First-principles data

| formula | case | method | remark | result |
|---|---|---|---|---|
| Ir(Me-amd)(CO) adsorbed on Si-terminated IrSi(011) (axes b < a < c) precovered with 15.3 Si per nm² | 1.57 nm² cell, Me-amd: N,N'-dimethylacetamidinate | rev-vdW-DF2 | the surface itself rearranges; the layer is metastable | d(Ir_ads–Si_surf), shortest 2.39 angstrom; d(N_ads–Si_surf), shortest 1.81 angstrom; maximum C-N bond length within the adsorbate 1.47 angstrom; C-C bond length of the adsorbed species 1.50 angstrom; internal Ir-N bond length of the adsorbate 2.18 angstrom; internal Ir-C bond length of the adsorbate 1.90 angstrom |
| the transition state in the aqueous cleavage of the Al-N bond of AlCl2(H2O)-NHAl(OH)2(H2O) (a cluster model of AlN) by OH⁻ | 3 further explicit waters, etchant at 1 mol/L, hydrolysis; at this point: Al-N breaks | ωB97M-V/SMD//B3LYP-D4 | - | Wiberg bond index (WBI) for the Al-N bond to the departing group 0.09; IAO-derived charge of the aluminum center 1.21 e; leaving N atom charge (IAO) -1.09 e |
| HfO2 in the monoclinic P21/c phase, anion-doped with Se on 1.56% of anion sites | Hf32O63Se cell at its equilibrium lattice parameters | PBEsol | - | orientationally averaged static dielectric constant, clamped cell 19.2; smallest eigenvalue of the static εr tensor at zero strain change 15.6; intermediate principal static dielectric constant at constant strain 19.8; maximum principal value of the clamped static dielectric tensor (constant strain) 22.0 |
| monoclinic Ga2O3 | N substitutional on O complexed with a Ga-site vacancy (NO–VGa), mean bond lengths 1.84 Å to the 4 O neighbours of the Ga site and 1.87 Å to the 3 Ga neighbours of the O site, net magnetization 2 μB at charge 0 and 1 μB at charge -1 | HSE06 + one-dimensional multiphonon theory | one charge is never the lowest (negative U); such values missed their lab check badly, and real capture can be far faster | electron-capture cross section of the 0 charge state at 300 K, direct multiphonon process 5e-16 cm²; electron-capture cross section of the 0 charge state at 150 K, direct multiphonon process 6.7e-16 cm²; electron-capture cross section of the 0 charge state at 450 K, direct multiphonon process 4e-16 cm²; electron capture coefficient Cn at 300 K by direct multiphonon capture, initial charge state 0 1.1e-08 cm³/s; activation energy of the electron capture cross-section near 300 K, charge state 0 -0.01 eV |